Computed values

capture of a free electron by vapor-phase SnH$_3$(NH$_2$) with dissociation to SnH$_3$⁻ + NH$_2$ by ωB97M-V//ωB97X-D3(BJ) (remark: not checked against measurements) -> E$_{th}$ (thermochemical, 0 K) 1.26 eV
gas-phase dissociative ionization e⁻ + Zn(iPr) → Zn⁺ + iPr + 2 e⁻ by CCSD(T)//ωB97X-D3(BJ) (remark: not checked against measurements) -> E$_{th}$ (thermochemical, 0 K) 9.80 eV
gas-phase ion-pair formation e⁻ + MoO2(NEt2) → MoO2⁻ + NEt2⁺ (rearranged) + e⁻ by ωB97M-V//ωB97X-D3(BJ) (remark: not checked against measurements) -> E$_{th}$ (thermochemical, 0 K) 6.82 eV
dissociative attachment process e + RhH(PF$_3$)$_3$ → H⁻ + Rh(PF$_3$)$_3$ in the gas phase by r2SCAN-D4//ωB97X-D3(BJ) (remark: not checked against measurements) -> E$_{th}$ (thermochemical, 0 K) 2.41 eV
gas-phase dissociative ionization e⁻ + IrCp(CO)(SMe2) → Ir(CO)(SMe2)⁺ + Cp + 2 e⁻ by B2GP-PLYP-D3(BJ)//ωB97X-D3(BJ) (remark: not checked against measurements; a ground state's spin is unsure) -> E$_{th}$ (thermochemical, 0 K) 11.23 eV
the gas-phase dissociative electron attachment e⁻ + TaCl2(NH2) → TaCl(NH2)⁻ + Cl by CCSD(T)//ωB97X-D3(BJ) (remark: not checked against measurements; a ground state's spin is unsure) -> E$_{th}$ (thermochemical, 0 K) 3.86 eV
gas-phase dissociative ionization e⁻ + Ta(NtBu)(NMe2)2 → Ta(NMe2)2⁺ + NtBu + 2 e⁻ by B2GP-PLYP-D3(BJ)//ωB97X-D3(BJ) (remark: not checked against measurements; a ground state's spin is unsure) -> E$_{th}$ (thermochemical, 0 K) 11.87 eV
gas-phase ion-pair formation e⁻ + Ir(dmae)2 → Ir(dmae)⁻ + dmae⁺ (rearranged) + e⁻, dmae: 2-dimethylaminoethoxo by B2GP-PLYP-D3(BJ)//ωB97X-D3(BJ) (remark: not checked against measurements; a ground state's spin is unsure) -> E$_{th}$ (thermochemical, 0 K) 10.17 eV
dipolar dissociation (DD) channel e⁻ + CF3OCHF2 → F⁻ + [CHF2OCF2]⁺ + e⁻ (gas phase), parent molecule: difluoromethyl trifluoromethyl ether by PBE0-D3(BJ)//ωB97X-D3(BJ) (remark: not checked against measurements) -> E$_{th}$ (thermochemical, 0 K) 9.90 eV
gas-phase dissociative ionization e⁻ + PH2(SMe) → PH(SMe) + H⁺ + 2 e⁻ by PBE0-D3(BJ)//ωB97X-D3(BJ) (remark: not checked against measurements) -> E$_{th}$ (thermochemical, 0 K) 16.63 eV
the gas-phase ion-pair formation e⁻ + HCS → CH⁺ + S⁻ + e⁻ by r2SCAN-D4//ωB97X-D3(BJ) (remark: not checked against measurements) -> E$_{th}$ (thermochemical, 0 K) 15.11 eV
gas-phase dissociative electron attachment e⁻ + (SiH2O)3 → H5O3Si3 (SMILES O1[SiH]O[SiH2]O[SiH2]1) + H⁻, parent molecule: cyclotrisiloxane by CCSD(T)//ωB97X-D3(BJ) (remark: not checked against measurements) -> E$_{th}$ (thermochemical, 0 K) 3.33 eV